{"compound": "Sr4Zr2SnPbO12", "space_group": "P4/m", "method": "vdW-DF-cx", "remark": "doubtful: it includes the strain energy of another functional's geometry", "enthalpy of formation [eV/atom]": -2.96}
{"compound": "TaMo3S4Se4", "space_group": "P3m1", "method": "DFT (LDA)", "remark": "doubtful: it includes the strain energy of another functional's geometry", "enthalpy of formation [eV/atom]": -0.93}
{"compound": "MnNiAs", "space_group": "F-43m", "method": "DFT (LDA)", "remark": "doubtful: it includes the strain energy of another functional's geometry", "enthalpy of formation [eV/atom]": -0.03}
{"compound": "ordered AlP0.5As0.5", "space_group": "P3m1", "method": "DFT (PBEsol)", "remark": "doubtful: it includes the strain energy of another functional's geometry", "enthalpy of formation [eV/atom]": -0.49}
{"compound": "InAl3C3", "space_group": "P-6m2", "method": "MS2", "remark": "doubtful: it includes the strain energy of another functional's geometry", "enthalpy of formation [eV/atom]": 0.27}
{"compound": "HgSiCSe", "space_group": "R3m", "system": "2D sheet, 1L", "method": "PBE+rVV10L", "remark": "doubtful: it includes the strain energy of another functional's geometry", "enthalpy of formation [eV/atom]": 0.75}
{"compound": "Lu2Se3", "space_group": "Immm", "method": "PET-MAD-S 1.6 (machine-learned potential)", "enthalpy of formation [eV/atom]": -2.08}
{"compound": "Na2TaNbO6", "space_group": "R3m", "method": "optB86b-vdW", "remark": "doubtful: it includes the strain energy of another functional's geometry", "enthalpy of formation [eV/atom]": -2.70}
{"compound": "Hf3Mo2WC3N3", "space_group": "P31m", "method": "DFT (PBE)", "remark": "doubtful: it includes the strain energy of another functional's geometry", "enthalpy of formation [eV/atom]": -0.58}
{"compound": "In3AlGa2P3As3", "space_group": "Cm", "method": "DFT (PBE)", "remark": "doubtful: it includes the strain energy of another functional's geometry", "enthalpy of formation [eV/atom]": -0.27}
{"compound": "Co2Ni3Cu", "space_group": "Cm", "method": "DFT (PBEsol)", "remark": "doubtful: it includes the strain energy of another functional's geometry", "enthalpy of formation [eV/atom]": 0.06}
{"compound": "YInSc2N4", "space_group": "Pmm2", "method": "DFT (PBE)", "enthalpy of formation [eV/atom]": -1.27}
{"compound": "Ga5PN3As", "space_group": "Cm", "method": "PET-MAD-S 1.6 (machine-learned potential)", "enthalpy of formation [eV/atom]": -0.36}
{"compound": "Ca8Bi4SO", "space_group": "Cmmm", "method": "MACE-MPA-0 (machine-learned potential)", "enthalpy of formation [eV/atom]": -1.37}
{"compound": "TiW", "space_group": "Cmmm", "method": "optB88-vdW", "remark": "doubtful: it includes the strain energy of another functional's geometry", "enthalpy of formation [eV/atom]": -0.02}
{"compound": "ordered Ge1.5Sn1.5N4", "space_group": "P-6", "method": "MACE-MPA-0 (machine-learned potential)", "enthalpy of formation [eV/atom]": 0.09}